First-principles data

solid Fe(C5H4Br)(C5H5) (C5H4Br has SMILES Brc1ccc[cH-]1), crystalline molecular solid, P21/c symmetry, primitive-cell Z = 8 | rev-vdW-DF2 | mean Fe-C bond length: 2.033 Å | shortest intermolecular C-H contact: 2.70 Å | shortest intermolecular Br-H contact: 2.85 Å | shortest intermolecular H-H contact: 2.35 Å | shortest intermolecular Fe-C contact: 4.24 Å